{"formula": "orthorhombic Ag1 K2 Sb1", "sg": "Cmcm", "xc": "G₀W₀@r²SCAN (with r²SCAN's spin-orbit coupling added)", "theoretical direct QP gap minus fundamental QP gap (G_0W_0, SOC included) [eV]": 0.22}
{"formula": "tetragonal Be1 O2 Zn1", "sg": "P4_12_12", "xc": "G₀W₀@r²SCAN (with r²SCAN's spin-orbit coupling added)", "theoretical direct QP gap minus fundamental QP gap (G_0W_0, SOC included) [eV]": 0.00}
{"formula": "tetragonal Be3 Hg1 Te4", "sg": "I-42m", "xc": "G₀W₀@r²SCAN (with r²SCAN's spin-orbit coupling added)", "theoretical direct QP gap minus fundamental QP gap (G_0W_0, SOC included) [eV]": 0.37}
{"formula": "cubic O3 Pb2 Rb2", "sg": "I2_13", "xc": "G₀W₀@r²SCAN (with r²SCAN's spin-orbit coupling added)", "theoretical direct QP gap minus fundamental QP gap (G_0W_0, SOC included) [eV]": 0.00}
{"formula": "MgGeAs2", "sg": "I-42d", "xc": "G₀W₀@r²SCAN (with r²SCAN's spin-orbit coupling added)", "theoretical direct QP gap minus fundamental QP gap (G_0W_0, SOC included) [eV]": 0.00}
{"formula": "chalcopyrite-type zinc germanium phosphide", "xc": "G₀W₀@r²SCAN (with r²SCAN's spin-orbit coupling added)", "theoretical direct QP gap minus fundamental QP gap (G_0W_0, SOC included) [eV]": 0.11}
{"formula": "fergusonite YNbO4", "sg": "C2/c", "xc": "G₀W₀@r²SCAN (with r²SCAN's spin-orbit coupling added)", "theoretical direct QP gap minus fundamental QP gap (G_0W_0, SOC included) [eV]": 0.13}